Computed values

Q: What does transition-state theory on rev-vdW-DF2//r2SCAN+rVV10 give for the reaction Ru(EtCp)(NC4H4) → C11H12NRu* + H* (by C-H scission; Ru(EtCp)(NC4H4) = (ethylcyclopentadienyl)(pyrrolyl)ruthenium) at a full inhibitor layer of butanethiol (bound by BuSH → C4H9S* + ½ H2; 5.7 per nm²) on Ru (0001), bare (1.57 nm² cell, gas at 10 Pa) (remark: not checked against measurements; from a constrained structure, not a true saddle; the final products' energy is unknown; the inhibitors move aside, over an unknown barrier; with estimated vibrations)?
A: The log10 of the net rate per site in s⁻¹, ignoring competing reactions (150 °C) is -63.1, the log10 of the net rate per site in s⁻¹, ignoring competing reactions (250 °C) is -51.3 and the log10 of the net rate per site in s⁻¹, ignoring competing reactions (350 °C) is -43.3.